Calculated properties

| crystal | space group | system | functional | remark | result |
|---|---|---|---|---|---|
| K<sub>2</sub>S<sub>4</sub>TaTi | P6<sub>3</sub>/mmc, hexagonal | double counting: fixed, bands: pbesol, kelvin: 600 | PBEsol+DMFT at 600 K with a fixed double counting, paramagnetic | - | paramagnet's gap by DMFT 0.0 eV; mass enhancement by DMFT 1.50; electronic heat capacity coefficient γ by DMFT, per formula unit 12.5 mJ/(mol K²); paramagnet's largest lasting local moment along one axis by DMFT 0.40 μB; largest instantaneous local moment along one axis by DMFT 1.56 μB |
| C<sub>5</sub>Si<sub>4</sub>V | I-4, tetragonal | double counting: fixed, bands: pbesol, kelvin: 600 | PBEsol+DMFT at 600 K with a fixed double counting, paramagnetic | - | paramagnet's gap by DMFT 0.0 eV; mass enhancement by DMFT 1.90; electronic heat capacity coefficient γ by DMFT, per formula unit 24.8 mJ/(mol K²); paramagnet's largest lasting local moment along one axis by DMFT 0.85 μB; largest instantaneous local moment along one axis by DMFT 1.82 μB |
| CrIr<sub>2</sub>MoO<sub>10</sub> | P1, triclinic | double counting: fixed, bands: pbesol, kelvin: 600 | PBEsol+DMFT at 600 K with a fixed double counting, paramagnetic | - | paramagnet's gap by DMFT 0.0 eV; mass enhancement by DMFT 2.46; electronic heat capacity coefficient γ by DMFT, per formula unit 61.6 mJ/(mol K²); paramagnet's largest lasting local moment along one axis by DMFT 1.74 μB; largest instantaneous local moment along one axis by DMFT 2.36 μB |
| CFe<sub>2</sub>SnTh | Cmcm, orthorhombic | double counting: fixed, bands: pbesol, kelvin: 600 | PBEsol+DMFT at 600 K with a fixed double counting, paramagnetic | - | paramagnet's gap by DMFT 0.0 eV; mass enhancement by DMFT 2.20; electronic heat capacity coefficient γ by DMFT, per formula unit 29.1 mJ/(mol K²); paramagnet's largest lasting local moment along one axis by DMFT 0.90 μB; largest instantaneous local moment along one axis by DMFT 1.99 μB |
| LiCa6Ni5N6 | Pmmm | double counting: fixed, bands: pbesol, kelvin: 300 | PBEsol+DMFT at 300 K with a fixed double counting, paramagnetic | - | paramagnet's gap by DMFT 0.0 eV; mass enhancement by DMFT 3.25; electronic heat capacity coefficient γ by DMFT, per formula unit 135.3 mJ/(mol K²); paramagnet's largest lasting local moment along one axis by DMFT 0.52 μB; largest instantaneous local moment along one axis by DMFT 1.11 μB |
| CoCrErSi<sub>2</sub> | P4/mmm, tetragonal | - | PBEsol+DMFT at 600 K with a fixed double counting, paramagnetic | 4f levels left out; 4f moments left out | paramagnet's gap by DMFT 0.0 eV; mass enhancement by DMFT 3.02; electronic heat capacity coefficient γ by DMFT, per formula unit 44.1 mJ/(mol K²); instantaneous local moment by DMFT 2.7 μB; lasting local moment by DMFT 1.87 μB |
| Li2NiN | P-3m1 | double counting: fixed, bands: pbesol, kelvin: 600 | PBEsol+DMFT at 600 K with a fixed double counting, paramagnetic | - | paramagnet's gap by DMFT 0.0 eV; mass enhancement by DMFT 1.73; electronic heat capacity coefficient γ by DMFT, per formula unit 5.8 mJ/(mol K²); paramagnet's largest lasting local moment along one axis by DMFT 0.25 μB; largest instantaneous local moment along one axis by DMFT 1.09 μB |
| Ni<sub>8</sub>Pd | I4/mmm, tetragonal | - | r2SCAN+DMFT at 600 K with a fixed double counting, paramagnetic | - | paramagnet's gap by DMFT 0.0 eV; largest instantaneous local moment along one axis by DMFT 1.02 μB; paramagnet's largest lasting local moment along one axis by DMFT 0.31 μB |
| Fe<sub>6</sub>Mn<sub>2</sub>Ta | Imm2, orthorhombic | - | r2SCAN+DMFT at 600 K with a fixed double counting, paramagnetic | - | paramagnet's gap by DMFT 0.0 eV; largest instantaneous local moment along one axis by DMFT 3.63 μB; paramagnet's largest lasting local moment along one axis by DMFT 3.43 μB |
| MgNbO3 | R3c | double counting: following, bands: r2scan, kelvin: 600 | r2SCAN+DMFT at 600 K, paramagnetic | - | paramagnet's gap by DMFT 0.0 eV; paramagnet's largest lasting local moment along one axis by DMFT 0.60 μB |
| B2 CoGa | Pm-3m, cubic | double counting: fixed, kelvin: 600 | r2SCAN+DMFT at 600 K with a fixed double counting, paramagnetic | - | paramagnet's gap by DMFT 0.0 eV |
| TiMn2C | P4/nmm | double counting: fixed, bands: r2scan, kelvin: 600 | r2SCAN+DMFT at 600 K with a fixed double counting, paramagnetic | - | paramagnet's gap by DMFT 0.0 eV; paramagnet's largest lasting local moment along one axis by DMFT 2.02 μB; largest instantaneous local moment along one axis by DMFT 2.76 μB |
| Co<sub>2</sub>LuMg | Pmma, orthorhombic | double counting: fixed, bands: pbesol, kelvin: 600 | PBEsol+DMFT at 600 K with a fixed double counting, paramagnetic | - | paramagnet's gap by DMFT 0.0 eV; mass enhancement by DMFT 2.13; electronic heat capacity coefficient γ by DMFT, per formula unit 56.8 mJ/(mol K²); paramagnet's largest lasting local moment along one axis by DMFT 0.78 μB; largest instantaneous local moment along one axis by DMFT 1.57 μB |
| Co<sub>3</sub>Fe<sub>2</sub>Si | P-3m1, trigonal | double counting: fixed, bands: r2scan, kelvin: 600 | r2SCAN+DMFT at 600 K with a fixed double counting, paramagnetic | - | paramagnet's gap by DMFT 0.0 eV; paramagnet's largest lasting local moment along one axis by DMFT 2.48 μB; largest instantaneous local moment along one axis by DMFT 2.71 μB |
| Pd<sub>13</sub>Se<sub>2</sub> | P-1, triclinic | - | r2SCAN+DMFT at 600 K with a fixed double counting, paramagnetic | - | paramagnet's gap by DMFT 0.0 eV; mass enhancement by DMFT 1.10; electronic heat capacity coefficient γ by DMFT, per formula unit 25.6 mJ/(mol K²); largest instantaneous local moment along one axis by DMFT 0.69 μB; paramagnet's largest lasting local moment along one axis by DMFT 0.07 μB |
| CoNSr | P4<sub>2</sub>/mmc, tetragonal | j: 0.44, double counting: following, bands: pbesol, kelvin: 600 | PBEsol+DMFT at 600 K with J = 0.44 eV, paramagnetic | - | paramagnet's gap by DMFT 0.0 eV; mass enhancement by DMFT 2.88; electronic heat capacity coefficient γ by DMFT, per formula unit 25.6 mJ/(mol K²); paramagnet's largest lasting local moment along one axis by DMFT 0.89 μB; largest instantaneous local moment along one axis by DMFT 1.54 μB |